Formula	System	Functional	Remark	Stable charge state q at E_F = E_V (amorphous InGa3Zn2O8) [e]	Thermodynamically stable charge state for E_F at the a-InGa3Zn2O8 CBM [e]
V_O with added H near the a-Al2O3/a-InGa3Zn2O8 interface	5.2 angstroms inside the Al2O3 (amorphous) from interface 1	HISS	one site in one model; shallow levels aren't counted; the passivant doesn't stay bonded at the defect	3	1
near-interface oxygen vacancy in a-HfO2/a-InGa3Zn2O8	2.5 angstroms inside the InGa3Zn2O8 (amorphous) from interface 1	HISS	one site in one model; shallow levels aren't counted; includes a wider rearrangement of the stack; a lower structure may be missing	2	0.00